Relaxed structures from a DFT study of one impact of a neutral 35 eV Ar atom on bare Si0.5Ge0.5(100), with buckled dimers (p(2×2)); incident along the normal, aimed at a point 0.1 Å from the middle of the widest gap between the top atoms, on a line that passes 0.51 Å from Ge 2.9 Å below the top and 1.52 Å from Ge 4.3 Å below the top

They can include metastable forms, forms that only their symmetry keeps from distorting, and reference structures, such as a clean host or a free molecule. Many lattices were held, and may come from another functional. Learned potentials proposed many of the starting structures, and made any amorphous part.

A slab after an impact (56 Ge, 32 H and 56 Si atoms), relaxed in r2SCAN with the first 64 atoms held:
144
Lattice="11.0667 11.0667 0 -11.0667 11.0667 0 0 0 23.5" pbc="T T F"
H -0.809 1.954 2.036
H 0.807 3.582 2.037
H -3.584 4.721 2.046
H 1.93 4.685 2.029
H -1.934 6.326 2.044
H 3.584 6.371 2
H -6.343 7.488 2.036
H -0.83 7.505 2.044
H 4.724 7.489 2.036
H -4.725 9.119 2.042
H 0.831 9.102 2.049
H 6.342 9.119 2.042
H -9.139 10.234 2.016
H -3.599 10.225 2.018
H 1.928 10.234 2.016
H 7.467 10.225 2.018
H -7.469 11.909 2.015
H -1.946 11.907 2.006
H 3.598 11.909 2.015
H 9.121 11.907 2.006
H -6.363 12.983 2.021
H -0.809 13.021 2.036
H 4.704 12.983 2.021
H 0.807 14.649 2.037
H -4.695 14.666 2.016
H 6.372 14.666 2.016
H -3.584 15.788 2.046
H 1.93 15.752 2.029
H -1.934 17.393 2.044
H 3.584 17.437 2
H -0.83 18.571 2.044
H 0.831 20.168 2.049
Si 0 2.767 2.959
Si -2.767 5.533 2.959
Ge 2.767 5.533 2.959
Si -5.533 8.3 2.959
Si 0 8.3 2.959
Si 5.533 8.3 2.959
Ge -8.3 11.067 2.959
Ge -2.767 11.067 2.959
Ge 2.767 11.067 2.959
Ge 8.3 11.067 2.959
Ge -5.533 13.833 2.959
Si 0 13.833 2.959
Ge 5.533 13.833 2.959
Si -2.767 16.6 2.959
Ge 2.767 16.6 2.959
Si 0 19.367 2.959
Si 1.383 1.383 4.343
Ge -1.383 4.15 4.343
Si 4.15 4.15 4.343
Si -4.15 6.917 4.343
Si 1.383 6.917 4.343
Si 6.917 6.917 4.343
Ge -6.917 9.683 4.343
Ge -1.383 9.683 4.343
Ge 4.15 9.683 4.343
Ge 9.683 9.683 4.343
Ge -4.15 12.45 4.343
Si 1.383 12.45 4.343
Ge 6.917 12.45 4.343
Ge -1.383 15.217 4.343
Si 4.15 15.217 4.343
Si 1.383 17.983 4.343
Si 2.729 2.824 5.643
Si 0.049 5.547 5.691
Ge 2.766 8.236 5.745
Si -2.807 8.326 5.688
Si 8.245 8.306 5.687
Si -5.537 11.078 5.732
Si 5.536 11.055 5.714
Si 2.716 13.89 5.669
Ge -5.543 16.582 5.734
Si 0.039 16.592 5.703
Ge 5.539 16.588 5.729
Ge 2.767 19.323 5.741
Ge 0.006 0.043 5.761
Ge -2.724 2.734 5.798
Ge 0.01 11.074 5.783
Ge -2.728 13.784 5.799
Ge -1.4 6.929 6.996
Ge -7.027 12.46 7.014
Ge 4.102 12.465 6.979
Ge -1.439 17.957 6.995
Si 1.381 20.727 7.033
Si -4.126 4.141 7.076
Ge 1.579 4.345 7.124
Si 1.413 9.633 7.084
Si -4.156 15.179 7.076
Si 1.35 15.206 7.127
Si -1.281 1.447 7.234
Ge 3.963 6.696 7.24
Ge -6.89 6.906 7.237
Ge 6.832 9.617 7.157
Ge -4.167 9.697 7.163
Si -1.33 12.448 7.247
Si -2.788 5.551 8.348
Si 2.765 11.041 8.335
Si -8.388 11.028 8.365
Ge 5.536 13.825 8.438
Si -2.82 16.584 8.369
Ge -0.017 19.382 8.395
Ge 0.088 8.199 8.507
Ge -5.675 13.925 8.451
Si 0.156 2.911 8.598
Si -5.521 8.329 8.629
Ge 8.354 11.058 8.633
Si 0.043 13.833 8.583
Ge 2.723 16.548 8.622
Si 5.421 8.19 8.656
Ge -2.717 11.058 8.661
Si -4.062 6.876 9.842
Si -6.977 9.821 9.797
Si 4.092 9.794 9.823
Si 1.472 12.342 9.804
Ge -1.376 4.332 9.86
Si -9.613 12.395 9.864
Ge -1.44 15.298 9.879
Si -4.037 17.965 9.862
Ge 1.475 18.172 9.995
Si -1.306 20.655 9.96
Si -1.429 9.486 10.059
Ge 7.08 12.625 10.078
Ge -4.082 12.659 10.092
Ge 4.047 15.052 10.079
Ge 3.987 4.171 10.193
Ge 1.715 6.972 10.272
Si 0.658 10.31 10.622
Si 4.922 11.833 10.588
Si -6.237 11.89 10.622
Si 6.185 15.899 10.614
Si -0.675 17.43 10.622
Si -0.562 6.427 10.713
Si -4.856 15.954 10.747
Si -0.74 0.789 11.128
Si -10.251 10.299 11.19
Ge -2.361 18.964 11.448
Ge -3.091 3.389 11.544
Ge -2.442 7.795 11.54
Ge -8.418 8.727 11.539
Ge 3.113 13.204 11.519
Ge 2.482 9.012 11.574
Ge -8.01 13.284 11.551
Ge -3.114 14.45 11.611
